Compound & Space group & Method & Result \\
\hline
C$_{16}$H$_{11}$MnN$_{4}$O$_{3}$ & P$\bar{1}$ & r2SCAN+rVV10 & energy above hull 294 meV/atom; cohesive energy 5.27 eV/atom; density 1.74 g/cm³ \\
Ag1 Bi2 Cs3 K2 & R$\bar{3}$m & r2SCAN+rVV10 & field gradient Vzz (Bi) 22.6 ×10²¹ V/m²; field gradient's asymmetry (Bi) 0.00; quadrupole coupling size (Bi) 230 MHz; highest NQR line (Bi) 38.4 MHz \\
Hf1 Pt6 V1 & P4/mmm & r2SCAN & log moment slope with log volume 1.06; hydrostatic bulk modulus 248 GPa \\
As2 Bi3 La6 Te1 & C2/m & r2SCAN+rVV10 & calculated band gap with spin-orbit coupling 0.00 eV \\